First-principles data

formula & space group & case & functional & remark & result \\
\hline
low-density non-crystalline InGaZnO4 (mass density 5.24 g/cm³) & - & In atom (bonded to 6 O; 2.87 Å from the defect) at interstitial H (charge +1; as a hydroxyl; nearest metals Ga at 2.5 Å, Zn at 2.7 Å, In at 2.9 Å, Ga at 3.0 Å and In at 3.0 Å) & r2SCAN & such values missed their lab check, which had only other elements; a learned potential made the glass & ¹¹⁵In NMR quadrupolar coupling parameter C_Q -208 MHz; EFG asymmetry parameter η 0.88 \\
Al3Sc & Pm-3m & Si on Al's site & r2SCAN & not checked against measurements & Si impurity formation energy, referenced to bulk Si and bulk Al 0.41 eV \\
Si(nPr)(OMe)3 adsorbed on amorphous SiO2 with 4.1 Si-CH3 per nm² & - & molecular adsorption, coverage 0.69 nm⁻² & RPBE-D3//r2SCAN+rVV10 & not checked against measurements; one small patch, and a learned potential made the glass & ΔE_ads (negative means binding) -0.77 eV \\
a-In–Ga–Zn–O with cation ratio In:Ga:Zn = 3:1:2 & - & In atom (with a share of the trapped electrons; neighbours O at 2.11, 2.15, 2.16, 2.28 and 2.41 Å; nearest metal In at 2.98 Å; 2.26 Å from the defect) at an O vacancy holding one H (charge -1; as H on metal; the missing O was bonded to 4 In; nearest metals In at 1.9 Å, In at 2.0 Å, In at 2.3 Å, In at 2.3 Å and Ga at 3.5 Å) & LAK ΔSCF on r2SCAN geometries & not checked against measurements; a learned potential made the glass; metals trap two of the electrons, and in HSE06 such forms are almost never as stable as charge +1; without the cell's charged background, about 0.2 eV higher per unit of positive charge & In 3d chemical shift in binding energy, referenced to the average of all In sites in the defect-free film -0.22 eV \\
ordered Hf0.5Zr0.5O2 & P-1, triclinic & sulfur-for-oxygen substitution, ordered alloy, Wyckoff 2i, site environment 1 Hf + 2 Zr + 1 O, d_avg = 2.20 Å, all Δμ = 0 vs. the pure elements & HSE06 & not checked against measurements & formation energy with the Fermi level at midgap 4.96 eV; stable charge state q at midgap E_F 0.00 e; E_form at the VBM (q = +4) -2.41 eV; E_form at the VBM (q = +2) 0.73 eV; E_form at the VBM (q = 0) 4.96 eV \\
clean Si(001)-2×1 & - & reaction SiH3Cl(g) → SiH2Cl* + H* (dissociative adsorption) at facing atoms of two dimer rows (bare Si and bare Si), 2.36 nm² cell & transition-state theory on RPBE//r2SCAN+rVV10 & r2SCAN+rVV10 missed its lab check on barriers & log10 of the gas-surface reaction rate per available site (s⁻¹) at a reactant partial pressure of 1 Torr and 400 °C -1.3; log10 of the gas-surface reaction rate per available site (s⁻¹) at a reactant partial pressure of 1 Torr and 600 °C -0.6; log10 of the gas-surface reaction rate per available site (s⁻¹) at a reactant partial pressure of 1 Torr and 800 °C -0.1; log10 of the gas-surface reaction rate per available site (s⁻¹) at a reactant partial pressure of 1 Torr and 1000 °C 0.3 \\
2H-AlN & - & boron-for-aluminum substitution, most favourable atomic arrangement for each defect charge & DD-r2SCAN & not checked against measurements & lowest principal value of the force dipole tensor at defect charge q = +1, Fermi level at the top of the valence band (positive when it dilates the crystal) -13.1 eV; P_2 (principal elastic dipole components ordered P_1 ≤ P_2 ≤ P_3, positive = expansive), q = +1, E_F = E_VBM -8.0 eV; largest elastic dipole eigenvalue at charge +1, Fermi energy at the valence-band maximum (positive if the lattice expands) 1.2 eV \\
amorphous HfO2 with 6.7 OH/nm² & - & reaction Hf(NMe2)4 → HfC8H24N4(H)* (in which the surface's O-H bond parts, with what it took from the surface in brackets; Hf(NMe2)4 = tetrakis(dimethylamido)hafnium) at a full inhibitor layer of hexanethiol (bound by HexSH + OH* → C6H13S* + H2O; 4.2 per nm²), 1.19 nm² supercell, gas pressure 10 Pa & transition-state theory on HSE06-D3(BJ)//r2SCAN+rVV10 & not checked against measurements; one patch of a glass that a learned potential made; other bonds change too; with estimated vibrations & decadic logarithm of the reverse reaction rate constant, k in s⁻¹, at 250 °C 0.6 \\